{"formula": "diffusion of the pair of substitutional Mg and a vacancy on Si sites along the (211) twin boundary in C11b MoSi2", "xc": "RPBE", "remark": "not checked against measurements", "diffusion barrier along [1-20] [eV]": 1.93, "diffusion barrier along [21-5] [eV]": 1.93, "lowest activation energy for migration along the boundary minus that in the bulk [eV]": 1.15}
{"formula": "α-quartz GeO2", "sg": "P3121, #152", "case": "v_O-mediated Cl_O diffusion, path: the lowest for long-range travel along one line, charge +3", "xc": "r2SCAN", "remark": "the pair may not be bound; not checked against measurements", "activation barrier for hopping [eV]": 2.32}
{"formula": "RuSi", "sg": "Pm-3m, #221", "case": "vacancy-mediated W diffusion, on Ru's site, paired with a vacancy of Ru", "xc": "r2SCAN", "remark": "not checked against measurements; activation energies built on it missed their lab check", "activation energy for migration in three dimensions [eV]": 3.74, "E_saddle,max (solute hops) − E_min (solute–vacancy pair) [eV]": 3.74}
{"formula": "Ti2N", "sg": "P42/mnm, #136", "case": "vacancy-mediated Nb diffusion, on Ti's site, paired with a vacancy of Ti", "xc": "r2SCAN", "remark": "not checked against measurements; activation energies built on it missed their lab check", "activation energy for migration in three dimensions [eV]": 2.88, "E_saddle,max (solute hops) − E_min (solute–vacancy pair) [eV]": 2.88}
{"formula": "diffusion of the pair of substitutional W and a vacancy on Al sites along the coincidence interface of Al3Sc(111) with O-terminated α-quartz SiO2(0001)", "case": "matched at 3:4 surface cells, rotated by 30°, SiO2 strained by 1.7% and 1.7%", "xc": "r2SCAN", "remark": "this method missed its lab check; an idealized interface; the defect's lowest form includes an antisite, and might come apart; a lower structure may exist", "diffusion barrier along [10-1] [eV]": 3.95, "diffusion barrier along [-12-1] [eV]": 3.95, "lowest activation energy for migration along the boundary minus that in the bulk [eV]": 1.61, "migration barrier in the easiest direction minus the bulk's, plus the segregation energy [eV]": -0.93}
{"formula": "diffusion of the pair of substitutional Mn and a vacancy on Al sites along the Σ3 (111)[1-10] symmetric tilt grain boundary in CsCl-type RhAl", "xc": "r2SCAN", "remark": "not checked against measurements", "diffusion barrier along [1-10] [eV]": 2.40, "diffusion barrier along [11-2] [eV]": 2.40, "lowest activation energy for migration along the boundary minus that in the bulk [eV]": -0.32, "migration barrier in the easiest direction minus the bulk's, plus the segregation energy [eV]": -1.08}
{"formula": "TaN", "sg": "P-62m, #189", "case": "Cu_i diffusion", "xc": "PBEsol on r2SCAN geometries", "remark": "not checked against measurements", "diffusion barrier along [001] [eV]": 2.15, "activation energy for migration in three dimensions [eV]": 2.90, "energy of the true interstitial relative to the lowest-energy configuration, in which it occupies a host site [eV]": 0.65, "direct interstitial hopping barrier (no intermediate substitutional configuration) [eV]": 1.50}
{"formula": "HfB2", "sg": "P6/mmm", "case": "Li migration by the interstitial mechanism", "xc": "RPBE on r2SCAN geometries", "remark": "not checked against measurements", "E_m in the (001) plane [eV]": 0.85, "activation energy for migration in three dimensions [eV]": 1.73}
{"formula": "diffusion of the interstitial B along the coincidence interface of Al-terminated θ-CuAl2(001) with O-terminated α-quartz SiO2(0001)", "case": "matched at 3:5 surface cells, rotated by 15°, SiO2 strained by 3.5% and -0.4%", "xc": "RPBE", "remark": "the same calculation in r2SCAN missed its lab check; an idealized interface; some host atoms leave their sites in the lowest form", "diffusion barrier along [010] [eV]": 1.28, "diffusion barrier along [-100] [eV]": 1.28, "lowest activation energy for migration along the boundary minus that in the bulk [eV]": 1.03, "migration barrier in the easiest direction minus the bulk's, plus the segregation energy [eV]": 0.26}
{"formula": "Ta", "sg": "P42/mnm, #136", "case": "Zn_i diffusion", "xc": "PBEsol on r2SCAN geometries", "remark": "not checked against measurements; activation energies built on it missed their lab check", "diffusion barrier along [001] [eV]": 0.89, "activation energy for migration in three dimensions [eV]": 1.00}
{"formula": "diffusion of the pair of substitutional Ru and a vacancy on Ti sites in bulk C54 TiSi2", "xc": "r2SCAN", "remark": "not checked against measurements", "barrier to migration [eV]": 4.21}
{"formula": "diffusion of the pair of substitutional Ge and a vacancy on Al sites in bulk L12 Al3Sc", "xc": "PBEsol", "remark": "not checked against measurements", "barrier to migration [eV]": 1.15}
{"formula": "Ta2N", "sg": "P-31m, #162", "case": "vacancy-mediated Ge diffusion, on Ta's site, paired with a vacancy of Ta", "xc": "PBEsol on r2SCAN geometries", "remark": "not checked against measurements; activation energies built on it missed their lab check", "diffusion barrier along [001] [eV]": 3.84, "E_m (3D), upper bound [eV]": 3.84, "E_saddle,max (solute hops) − E_min (solute–vacancy pair) [eV]": 3.84}
{"formula": "Ti2CN", "sg": "I41/amd", "case": "Bi migration by the vacancy mechanism, an ordered alloy, on Ti's site, paired with a vacancy of Ti", "xc": "RPBE on r2SCAN geometries", "remark": "not checked against measurements; activation energies built on it missed their lab check", "activation energy for migration in three dimensions [eV]": 3.94}
{"formula": "zinc-blende GaP", "case": "v_Ga-mediated Y_Ga diffusion, path: the lowest for long-range travel, charge -3", "xc": "PBEsol", "remark": "not checked against measurements", "activation barrier for hopping [eV]": 2.24, "migration volume (positive if pressure raises the barrier) [Å³]": -0.9, "biaxial strain sensitivity of the activation energy for migration, (001) plane, tension positive, signed minimum over orientations [meV/%]": -47, "dE_m/dε for in-plane biaxial strain, (001) plane (ε > 0 in tension, max. over orientations) [meV/%]": 75, "smallest signed change in migration barrier per unit tensile strain over all orientations, uniaxial stress along [110] [meV/%]": -50, "max. dE_m/dε over orientations (uniaxial stress ∥ [110], tensile ε > 0) [meV/%]": 92}
{"formula": "PtAl2", "sg": "Fm-3m", "case": "Fe migration by the vacancy mechanism, on Al's site, paired with a vacancy of Al", "xc": "optB86b-vdW on r2SCAN geometries", "remark": "not checked against measurements; activation energies built on it missed their lab check", "activation energy for migration in three dimensions [eV]": 0.88, "E_saddle,max (solute hops) − E_min (solute–vacancy pair) [eV]": 0.86}